Calculated properties

Calculations on Bi2SeS2 (space group Pnma) with GGA-PBEsol (remark: doubtful: the cell and its end members may not have kept one structure) yield a ΔE_mix vs. Pnma Bi2Se3 and Pnma Bi2S3 of 0.475 meV atom⁻¹.